rhombohedral Zr₃N₂ [R3̄m] by r2SCAN -> modulus of elasticity in shear 105 GPa, modulus of elasticity in tension 267 GPa
cubic Pd₅Se₈(111) [F4̄3m] by BEEF-vdW, on RPBE's structures -> ΔE_ads of O* (DFT, BEEF-vdW) 1.55 eV, adsorption energy ΔE_ads of CO calculated with the BEEF-vdW functional -0.93 eV, BEEF-vdW adsorption energy difference E_ads(O) − E_ads(CO) 2.47 eV
chalcopyrite MgSiSb₂ by HSE06 -> average volume per atom 30.1 A^3/atom
cubic HfRu₃B(111) [Pm3̄m] by r2SCAN -> surface energy σ 2.83 J/m²